crystal	symmetry	system	functional	remark	result
tetragonal ordered Mg0.25Cd0.25Zn0.5O	I-4, tetragonal	point defect As_O, substituted fraction x = 1/16	LDA	doubtful: it includes the strain energy of another functional's geometry	substitutional energy 5.82 eV
orthorhombic Rh-Pt-In compound RhPt3In (001) surface	Cmcm, orthorhombic	7.9 Å slab	rev-vdW-DF2	doubtful: it includes the strain energy of another functional's geometry	E_surf 1.94 J/m²